compound  functional  remark  result
Im-3m Nb(110) on C2/m As2Te3(201)  r2SCAN+rVV10  this method failed a lab check: work of separation  interfacial work of separation 2.72 J/m²
BaF2(111) (fluorite structure) with a Re(0001) overlayer  r2SCAN+rVV10 with HSE06 band edges  -  n-type Schottky barrier height 3.04 eV
WB(001) (I4_1/amd)/AgBr(100) (Fm-3m) interface  r2SCAN+rVV10  this method failed a lab check: work of separation  interfacial work of separation 1.21 J/m²
MgIr2 on a GaP(110) substrate  DFT (r2SCAN)  -  γ_int 0.59 J/m²
P213 ZrOS(110) on F-43m GaAs(110)  r2SCAN+rVV10 with HSE06 band edges  -  valence band discontinuity ΔE_v (positive if higher in ZrOS) -2.03 eV; conduction band discontinuity ΔE_c (positive if higher in ZrOS) 0.14 eV
Ti2AlC on an AlGaN2(000-1) substrate  DFT (r2SCAN)  -  γ_int -3.11 J/m²
BaMg2Bi2(10-11) (P-3m1)/SrMg2Sb2(10-11) (P-3m1) interface  r2SCAN+rVV10  -  interfacial work of separation 1.03 J/m²; shortest nearest-neighbor distance across the interface 2.85 Å; interface dipole potential step ΔV -0.06 eV
monolayer PdS2 on Rh(111)  r2SCAN+rVV10  the sheet didn't stay whole  W_ad (unrelaxed) 2.163 J/m²; interfacial spacing 2.003 Å; work function Φ of the contact 5.222 eV; VL shift on addition of the two-dimensional layer -0.112 eV